Computed values

Within r2SCAN+rVV10, hollandite TiO2 is found to have a mass density of 3.48 g/cm^3, a formation energy with respect to competing phases of 83 meV per atom and a cohesive energy Ec of 6.84 eV atom⁻¹. In the lab, it shows a density of 3.46 g/cm³ (hollandite TiO2(H)). In the lab, TiO2 (tetragonal) shows a cohesive energy of 6.581 eV per atom (atomization energy at 0 K).